First-principles data

formula; case; functional; remark; result
clean Mo(110) surface; reaction TaCl5 → TaCl2* + Cl* + Cl* + Cl* (in which further bonds part too), 1.12 nm² cell; r2SCAN+rVV10; "not checked against measurements; other bonds change too"; reaction energy (from the separated reactants to the adsorbed products, with the surface annealed) -5.53 eV
amorphous HfO2 with 6.7 OH/nm²; "reaction O-H* + HfCp2Me2 → O-Hf(C5H5)2Me* + CH4 (HfCp2Me2 = bis(cyclopentadienyl)dimethylhafnium) at a full inhibitor layer of butanethiol (bound by BuSH + OH* → C4H9S* + H2O; 3.3 per nm²), 1.19 nm² cell"; HSE06-D3(BJ)//r2SCAN+rVV10; "not checked against measurements; a surface atom is drawn up, over an unknown barrier; one patch of a glass that a learned potential made"; reaction energy (from the separated reactants to the adsorbed products) -0.46 eV
the reaction CH2CH* + O* → CH2C* + OH* on Pt(111); -; RPBE//rev-vdW-DF2; not checked against measurements; reaction energy (each species adsorbed separately) -0.25 eV
reaction Mo(N(CH3)2)3N* → Mo(N(CH3)2)2N* + N(CH3)2* on Mo/N-terminated β-Mo2N(001); -; rev-vdW-DF2; this method puts whole depositions too far uphill; reaction energy (each species adsorbed separately) -0.21 eV
clean TiN(100) surface; "reaction IMe → C5H7N2* + H* (by C-H scission, on the surface's metal atoms; IMe = 1,3-dimethylimidazol-2-ylidene), 1.16 nm² cell"; r2SCAN+rVV10; not checked against measurements; reaction energy (from the separated reactants to the adsorbed products) -1.42 eV
Ru(0001) surface reaction step RuF5(s) + AlH2(s) → RuF4(s) + AlH2F(s), with (s) denoting an adsorbed surface species; -; rev-vdW-DF2; this method puts whole depositions too far uphill; reaction energy (each species adsorbed separately) -2.19 eV
α-cristobalite SiO2(101) with 4.9 single silanols per nm²; "reaction O-SiH(NMe2)2* + OH → O-Si(NMe2)2* + H2O (hydrogen abstraction by a radical; following O-H* + SiH(NMe2)3 → O-SiH(NMe2)2* + HNMe2; the grafted Si is bonded to one O of the surface), 1.63 nm² cell"; r2SCAN+rVV10; not checked against measurements; "reaction energy (from the separated reactants to the separated products) -1.14 eV; reaction energy (from the separated reactants to the adsorbed products, before desorption) -1.39 eV; desorption energy of the gaseous product 0.25 eV"
clean W(110) surface; reaction ethanedithiol → C2H5S2* + H* (ethanedithiol = 1,2-ethanedithiol), 1.13 nm² cell; rev-vdW-DF2//r2SCAN+rVV10; not checked against measurements; reaction energy (from the separated reactants to the adsorbed products) -4.35 eV